First-principles data

- amorphous InZnO_x (In/Zn = 1/5), O atom (neighbours Zn at 2.00 Å (which has 4 O), Zn at 2.01 Å (4 O), In at 2.14 Å (5 O), In at 2.21 Å (4 O); 2.61 Å from the defect) at an O vacancy (charge +1; the missing O was bonded to 2 In and 2 Zn; nearest metals In at 2.0 Å, Zn at 2.1 Å, In at 2.5 Å, Zn at 2.6 Å and Zn at 3.4 Å): r²SCAN (remark: not checked against measurements; a learned potential made the glass; it may ionize in a larger cell; this form is never the stable one in HSE06) isotropic ¹⁷O hyperfine coupling -65.5 MHz, principal ¹⁷O hyperfine value (smallest in size) -54.6 MHz, principal ¹⁷O hyperfine value (middle in size) -54.7 MHz, principal ¹⁷O hyperfine value (largest in size) -87.2 MHz
- amorphous GaZnO_x (Ga/Zn = 1/5), O atom (neighbours Ga at 1.84 Å (which has 3 O), Ga at 1.85 Å (4 O), Zn at 1.99 Å (4 O), Zn at 2.47 Å (5 O); 2.96 Å from the defect) at an O vacancy (charge +1; the missing O was bonded to 2 Ga and 1 Zn; nearest metals Ga at 1.6 Å, Ga at 1.9 Å, Zn at 2.2 Å, Zn at 3.0 Å and Zn at 3.4 Å): LAK on r2SCAN geometries (remark: not checked against measurements; a learned potential made the glass; the structure isn't a minimum in HSE06; this form is never the stable one in HSE06) isotropic ¹⁷O hyperfine coupling -28.9 MHz, principal ¹⁷O hyperfine value (smallest in size) -18.5 MHz, principal ¹⁷O hyperfine value (middle in size) -19.0 MHz, principal ¹⁷O hyperfine value (largest in size) -49.2 MHz
- In-Ga-Zn oxide (amorphous, 1:3:2 metal atomic ratio), O atom (neighbours Zn at 1.83 Å (which has 3 O), Ga at 1.85 Å (4 O), In at 2.30 Å (5 O); 2.68 Å from the defect) at an O vacancy (charge +1; the missing O was bonded to 2 In and 2 Zn; nearest metals In at 1.9 Å, In at 2.3 Å, Zn at 2.3 Å, Zn at 2.4 Å and Zn at 3.4 Å): HSE06 on r2SCAN geometries (remark: not checked against measurements; a learned potential made the glass; this form is never the stable one in HSE06) isotropic ¹⁷O hyperfine coupling -127 MHz, principal ¹⁷O hyperfine value (smallest in size) -120 MHz, principal ¹⁷O hyperfine value (middle in size) -121 MHz, principal ¹⁷O hyperfine value (largest in size) -141 MHz
- In-Ga-Zn oxide (amorphous, 5:1:6 metal atomic ratio), O atom (neighbours Zn at 2.05 Å (which has 4 O), In at 2.30 Å (5 O), In at 2.33 Å (5 O); H at 0.972 Å; 0.97 Å from the defect) at an O vacancy holding two H (charge +1; as one H on metal and a hydroxyl; the missing O was bonded to 2 In and 1 Ga; nearest metals Ga at 1.9 Å, In at 2.4 Å, In at 2.5 Å, Zn at 3.2 Å and Zn at 3.7 Å): HSE06 on r2SCAN geometries (remark: not checked against measurements; a learned potential made the glass; this form is never the stable one in HSE06) isotropic ¹⁷O hyperfine coupling -37.0 MHz, principal ¹⁷O hyperfine value (smallest in size) -29.0 MHz, principal ¹⁷O hyperfine value (middle in size) -29.2 MHz, principal ¹⁷O hyperfine value (largest in size) -52.8 MHz
- amorphous InGaZnO<sub>4</sub> (a-InGaZnO<sub>4</sub>), O atom (neighbours Ga at 1.84 Å (which has 4 O), Zn at 2.00 Å (4 O), In at 2.09 Å (4 O); 2.84 Å from the defect) at an O vacancy (charge +1; the missing O was bonded to 2 In and 1 Ga; nearest metals In at 1.7 Å, Ga at 1.9 Å, In at 2.3 Å, Ga at 3.7 Å and Ga at 3.7 Å): HSE06 on r2SCAN geometries (remark: not checked against measurements; a learned potential made the glass; this form is never the stable one in HSE06) isotropic ¹⁷O hyperfine coupling -18.2 MHz, principal ¹⁷O hyperfine value (smallest in size) -9.7 MHz, principal ¹⁷O hyperfine value (middle in size) -10.0 MHz, principal ¹⁷O hyperfine value (largest in size) -34.8 MHz
- amorphous InGaO_x (In/Ga = 1/5), O atom (neighbours Ga at 1.88 Å (which has 3 O), Ga at 1.89 Å (4 O), In at 2.19 Å (5 O); 2.31 Å from the defect) at an O vacancy holding one H (charge 0; as H on metal; the missing O was bonded to 1 In and 3 Ga; nearest metals Ga at 1.9 Å, Ga at 2.1 Å, In at 2.3 Å, Ga at 2.3 Å and In at 3.5 Å): HSE06 on r2SCAN geometries (remark: not checked against measurements; a learned potential made the glass; it may ionize in a larger cell; this form is never the stable one in HSE06) isotropic ¹⁷O hyperfine coupling -74.0 MHz, principal ¹⁷O hyperfine value (smallest in size) -65.4 MHz, principal ¹⁷O hyperfine value (middle in size) -65.9 MHz, principal ¹⁷O hyperfine value (largest in size) -90.7 MHz
- amorphous Ga<sub>2</sub>O<sub>3</sub> (a-Ga<sub>2</sub>O<sub>3</sub>), O atom (neighbours Ga at 1.83 Å (which has 4 O), Ga at 1.93 Å (5 O), Ga at 1.96 Å (4 O); 1.99 Å from the defect) at an O vacancy (charge +1; the missing O was bonded to 3 Ga; nearest metals Ga at 1.6 Å, Ga at 1.9 Å, Ga at 2.3 Å, Ga at 3.0 Å and Ga at 3.7 Å): r²SCAN (remark: not checked against measurements; a learned potential made the glass; this form is never the stable one in HSE06) isotropic ¹⁷O hyperfine coupling -66.3 MHz, principal ¹⁷O hyperfine value (smallest in size) -56.2 MHz, principal ¹⁷O hyperfine value (middle in size) -56.6 MHz, principal ¹⁷O hyperfine value (largest in size) -86.2 MHz
- amorphous InZnO_x (In/Zn = 1/2), O atom (neighbours In at 2.16 Å (which has 4 O), In at 2.25 Å (6 O), In at 2.37 Å (6 O), In at 2.44 Å (6 O); 2.66 Å from the defect) at an O vacancy (charge +1; the missing O was bonded to 2 In and 2 Zn; nearest metals In at 1.8 Å, Zn at 2.0 Å, In at 2.6 Å, Zn at 3.0 Å and Zn at 3.0 Å): HSE06 on r2SCAN geometries (remark: not checked against measurements; a learned potential made the glass; this form is never the stable one in HSE06) isotropic ¹⁷O hyperfine coupling -35.3 MHz, principal ¹⁷O hyperfine value (smallest in size) -17.0 MHz, principal ¹⁷O hyperfine value (middle in size) -17.6 MHz, principal ¹⁷O hyperfine value (largest in size) -71.3 MHz
- amorphous InGaO_x (In/Ga = 1/2), O atom (neighbours Ga at 1.81 Å (which has 3 O), Ga at 2.04 Å (5 O), In at 2.19 Å (5 O); 2.83 Å from the defect) at an O vacancy (charge +1; the missing O was bonded to 4 Ga; nearest metals Ga at 1.9 Å, Ga at 2.3 Å, Ga at 2.3 Å, Ga at 2.4 Å and Ga at 3.2 Å): r²SCAN (remark: not checked against measurements; a learned potential made the glass; this form is never the stable one in HSE06) isotropic ¹⁷O hyperfine coupling -27.7 MHz, principal ¹⁷O hyperfine value (smallest in size) -13.2 MHz, principal ¹⁷O hyperfine value (middle in size) -14.0 MHz, principal ¹⁷O hyperfine value (largest in size) -55.8 MHz
- amorphous GaZnO_x (Ga/Zn = 5/1), O atom (neighbours Ga at 1.87 Å (which has 4 O), Ga at 1.87 Å (4 O), Ga at 1.89 Å (4 O); 2.83 Å from the defect) at an O vacancy holding one H (charge 0; as H on metal; the missing O was bonded to 3 Ga; nearest metals Ga at 1.7 Å, Ga at 1.8 Å, Ga at 2.0 Å, Ga at 3.2 Å and Ga at 3.5 Å): LAK on r2SCAN geometries (remark: not checked against measurements; a learned potential made the glass; this form is never the stable one in HSE06) isotropic ¹⁷O hyperfine coupling -74.4 MHz, principal ¹⁷O hyperfine value (smallest in size) -66.4 MHz, principal ¹⁷O hyperfine value (middle in size) -66.7 MHz, principal ¹⁷O hyperfine value (largest in size) -90.1 MHz
- In-Ga-Zn oxide (amorphous, 2:3:1 metal atomic ratio), O atom (neighbours Ga at 1.84 Å (which has 3 O), Ga at 1.87 Å (5 O), In at 2.10 Å (6 O); 3.12 Å from the defect) at an O vacancy (charge +1; the missing O was bonded to 1 In and 2 Ga; nearest metals Ga at 1.8 Å, Ga at 2.0 Å, In at 2.3 Å, Ga at 3.4 Å and Zn at 3.6 Å): HSE06 on r2SCAN geometries (remark: not checked against measurements; a learned potential made the glass; this form is never the stable one in HSE06) isotropic ¹⁷O hyperfine coupling -47.6 MHz, principal ¹⁷O hyperfine value (smallest in size) -39.2 MHz, principal ¹⁷O hyperfine value (middle in size) -39.8 MHz, principal ¹⁷O hyperfine value (largest in size) -63.8 MHz
- In-Ga-Zn oxide (amorphous, 1:2:1 metal atomic ratio), O atom (neighbours Ga at 1.94 Å (which has 5 O), Ga at 1.97 Å (3 O), Zn at 1.99 Å (4 O), Zn at 2.15 Å (5 O); 2.97 Å from the defect) at an O vacancy (charge +1; the missing O was bonded to 1 In and 2 Ga; nearest metals Ga at 1.7 Å, In at 2.0 Å, Ga at 2.4 Å, Zn at 2.7 Å and Ga at 3.6 Å): r²SCAN (remark: not checked against measurements; a learned potential made the glass; this form is never the stable one in HSE06) isotropic ¹⁷O hyperfine coupling -34.1 MHz, principal ¹⁷O hyperfine value (smallest in size) -24.2 MHz, principal ¹⁷O hyperfine value (middle in size) -24.4 MHz, principal ¹⁷O hyperfine value (largest in size) -53.7 MHz
- amorphous GaZnO_x (Ga/Zn = 2/1), O atom (neighbours Ga at 1.85 Å (which has 4 O), Ga at 1.88 Å (3 O), Zn at 1.98 Å (4 O); 2.8 Å from the defect) at an O vacancy (charge +1; the missing O was bonded to 3 Ga; nearest metals Ga at 1.6 Å, Ga at 1.9 Å, Ga at 2.1 Å, Zn at 3.2 Å and Ga at 3.2 Å): r²SCAN (remark: not checked against measurements; a learned potential made the glass; this form is never the stable one in HSE06) isotropic ¹⁷O hyperfine coupling -60.4 MHz, principal ¹⁷O hyperfine value (smallest in size) -45.7 MHz, principal ¹⁷O hyperfine value (middle in size) -46.0 MHz, principal ¹⁷O hyperfine value (largest in size) -89.4 MHz
- In-Ga-Zn oxide (amorphous, 1:1:2 metal atomic ratio), O atom (neighbours Ga at 1.88 Å (which has 4 O), Zn at 2.00 Å (4 O), In at 2.10 Å (4 O), Zn at 2.21 Å (5 O); 3.78 Å from the defect) at an O vacancy (charge +1; the missing O was bonded to 2 In and 2 Zn; nearest metals In at 2.0 Å, Zn at 2.0 Å, In at 2.5 Å, Zn at 2.6 Å and Zn at 3.5 Å): r²SCAN (remark: not checked against measurements; a learned potential made the glass; this form is never the stable one in HSE06) isotropic ¹⁷O hyperfine coupling -26.5 MHz, principal ¹⁷O hyperfine value (smallest in size) -18.3 MHz, principal ¹⁷O hyperfine value (middle in size) -18.5 MHz, principal ¹⁷O hyperfine value (largest in size) -42.7 MHz
- In-Ga-Zn oxide (amorphous, 4:1:1 metal atomic ratio), O atom (neighbours In at 2.08 Å (which has 4 O), In at 2.11 Å (6 O), Zn at 2.11 Å (4 O), In at 2.25 Å (6 O); 2.93 Å from the defect) at an O vacancy holding one H (charge 0; as H on metal; the missing O was bonded to 3 In and 1 Ga; nearest metals In at 1.8 Å, In at 1.9 Å, In at 2.5 Å, In at 3.3 Å and In at 3.4 Å): LAK on r2SCAN geometries (remark: not checked against measurements; a learned potential made the glass; it may ionize in a larger cell; this form is never the stable one in HSE06) isotropic ¹⁷O hyperfine coupling -70.0 MHz, principal ¹⁷O hyperfine value (smallest in size) -54.0 MHz, principal ¹⁷O hyperfine value (middle in size) -55.0 MHz, principal ¹⁷O hyperfine value (largest in size) -100 MHz
- In-Ga-Zn oxide (amorphous, 3:1:2 metal atomic ratio), O atom (neighbours Zn at 1.84 Å (which has 3 O), Zn at 1.97 Å (4 O), In at 2.00 Å (4 O); 3.33 Å from the defect) at an O vacancy (charge +1; the missing O was bonded to 1 In, 1 Ga and 2 Zn; nearest metals In at 1.8 Å, Zn at 2.2 Å, Zn at 2.6 Å, Ga at 3.0 Å and Ga at 3.6 Å): r²SCAN (remark: not checked against measurements; a learned potential made the glass; this form is never the stable one in HSE06) isotropic ¹⁷O hyperfine coupling -20.5 MHz, principal ¹⁷O hyperfine value (smallest in size) -11.1 MHz, principal ¹⁷O hyperfine value (middle in size) -11.3 MHz, principal ¹⁷O hyperfine value (largest in size) -39.1 MHz
- In-Ga-Zn oxide (amorphous, 3:1:1 metal atomic ratio), O atom (neighbours Zn at 2.03 Å (which has 4 O), Ga at 2.14 Å (4 O), In at 2.20 Å (4 O), In at 2.26 Å (6 O); 2.7 Å from the defect) at an O vacancy (charge +1; the missing O was bonded to 2 In and 1 Ga; nearest metals Ga at 1.8 Å, In at 2.0 Å, In at 2.9 Å, In at 3.3 Å and Zn at 3.3 Å): r²SCAN (remark: not checked against measurements; a learned potential made the glass; this form is never the stable one in HSE06) isotropic ¹⁷O hyperfine coupling -162 MHz, principal ¹⁷O hyperfine value (smallest in size) -141 MHz, principal ¹⁷O hyperfine value (middle in size) -143 MHz, principal ¹⁷O hyperfine value (largest in size) -202 MHz
- In-Ga-Zn oxide (amorphous, 2:1:1 metal atomic ratio), O atom (neighbours Ga at 1.84 Å (which has 4 O), Zn at 2.00 Å (4 O), In at 2.27 Å (5 O), In at 2.29 Å (5 O); 2.46 Å from the defect) at an O vacancy (charge +1; the missing O was bonded to 3 In and 1 Ga; nearest metals In at 1.9 Å, In at 2.0 Å, Ga at 2.4 Å, In at 2.8 Å and Zn at 3.3 Å): LAK on r2SCAN geometries (remark: not checked against measurements; a learned potential made the glass; it may ionize in a larger cell; this form is never the stable one in HSE06) isotropic ¹⁷O hyperfine coupling -65.1 MHz, principal ¹⁷O hyperfine value (smallest in size) -57.7 MHz, principal ¹⁷O hyperfine value (middle in size) -57.9 MHz, principal ¹⁷O hyperfine value (largest in size) -79.7 MHz
- amorphous InGaO_x (In/Ga = 1/1), O atom (neighbours Ga at 1.87 Å (which has 4 O), In at 2.12 Å (5 O), In at 2.13 Å (4 O); 2.33 Å from the defect) at an O vacancy (charge +1; the missing O was bonded to 2 In and 1 Ga; nearest metals Ga at 1.7 Å, In at 1.9 Å, In at 2.7 Å, Ga at 3.1 Å and Ga at 3.2 Å): LAK on r2SCAN geometries (remark: not checked against measurements; a learned potential made the glass; this form is never the stable one in HSE06) isotropic ¹⁷O hyperfine coupling -48.3 MHz, principal ¹⁷O hyperfine value (smallest in size) -36.5 MHz, principal ¹⁷O hyperfine value (middle in size) -36.8 MHz, principal ¹⁷O hyperfine value (largest in size) -71.4 MHz
- amorphous InGaO_x (In/Ga = 3/1), O atom (neighbours In at 2.06 Å (which has 4 O), In at 2.14 Å (5 O), In at 2.30 Å (6 O), In at 2.41 Å (6 O); 2.82 Å from the defect) at an O vacancy (charge +1; the missing O was bonded to 3 In; nearest metals In at 2.1 Å, In at 2.3 Å, In at 2.4 Å, In at 2.8 Å and Ga at 3.7 Å): r²SCAN (remark: not checked against measurements; a learned potential made the glass; it may ionize in a larger cell; this form is never the stable one in HSE06) isotropic ¹⁷O hyperfine coupling -71.0 MHz, principal ¹⁷O hyperfine value (smallest in size) -60.0 MHz, principal ¹⁷O hyperfine value (middle in size) -60.0 MHz, principal ¹⁷O hyperfine value (largest in size) -94.0 MHz
- In-Ga-Zn oxide (amorphous, 1:3:6 metal atomic ratio), O atom (neighbours Ga at 1.82 Å (which has 4 O), Zn at 1.92 Å (2 O), In at 2.07 Å (5 O); 3.2 Å from the defect) at an O vacancy (charge +1; the missing O was bonded to 1 Ga and 3 Zn; nearest metals Zn at 1.7 Å, Zn at 1.7 Å, Zn at 2.5 Å, Ga at 2.8 Å and Zn at 3.1 Å): HSE06 on r2SCAN geometries (remark: not checked against measurements; a learned potential made the glass; this form is never the stable one in HSE06) isotropic ¹⁷O hyperfine coupling -50.2 MHz, principal ¹⁷O hyperfine value (smallest in size) -42.6 MHz, principal ¹⁷O hyperfine value (middle in size) -43.0 MHz, principal ¹⁷O hyperfine value (largest in size) -65.0 MHz
- amorphous Ga-Zn oxide (Ga:Zn = 1:2), O atom (neighbours Ga at 1.86 Å (which has 3 O), Zn at 2.01 Å (4 O), Zn at 2.02 Å (4 O), Zn at 2.05 Å (4 O); 3.18 Å from the defect) at an O vacancy (charge +1; the missing O was bonded to 3 Ga; nearest metals Ga at 1.6 Å, Ga at 1.9 Å, Ga at 2.4 Å, Zn at 3.5 Å and Zn at 3.7 Å): r²SCAN (remark: not checked against measurements; a learned potential made the glass; this form is never the stable one in HSE06) isotropic ¹⁷O hyperfine coupling -44.9 MHz, principal ¹⁷O hyperfine value (smallest in size) -28.4 MHz, principal ¹⁷O hyperfine value (middle in size) -28.7 MHz, principal ¹⁷O hyperfine value (largest in size) -77.7 MHz
- amorphous In-Ga-Zn oxide (In:Ga:Zn = 1:4:1), O atom (neighbours Ga at 1.88 Å (which has 5 O), Ga at 1.89 Å (5 O), Ga at 2.02 Å (5 O); H at 2.18 Å; 2.18 Å from the defect) at interstitial H (charge 0; as H on metal; nearest metals Zn at 2.0 Å, Ga at 2.1 Å, Ga at 2.6 Å, Ga at 2.9 Å and Ga at 3.2 Å): HSE06 on r2SCAN geometries (remark: a learned potential made the glass; this form is never the stable one in HSE06) isotropic ¹⁷O hyperfine coupling -45.0 MHz, principal ¹⁷O hyperfine value (smallest in size) -24.0 MHz, principal ¹⁷O hyperfine value (middle in size) -25.0 MHz, principal ¹⁷O hyperfine value (largest in size) -87.0 MHz
- In-Ga-Zn oxide (amorphous, 2:1:3 metal atomic ratio), O atom (neighbours Ga at 1.97 Å (which has 4 O), Zn at 1.98 Å (3 O), Zn at 1.98 Å (4 O), Zn at 2.06 Å (4 O); 2.48 Å from the defect) at an O vacancy (charge +1; the missing O was bonded to 2 In, 1 Ga and 1 Zn; nearest metals In at 1.9 Å, Zn at 2.2 Å, Ga at 2.3 Å, In at 2.8 Å and Zn at 3.7 Å): r²SCAN (remark: not checked against measurements; a learned potential made the glass; this form is never the stable one in HSE06) isotropic ¹⁷O hyperfine coupling -40.5 MHz, principal ¹⁷O hyperfine value (smallest in size) -31.7 MHz, principal ¹⁷O hyperfine value (middle in size) -32.1 MHz, principal ¹⁷O hyperfine value (largest in size) -57.7 MHz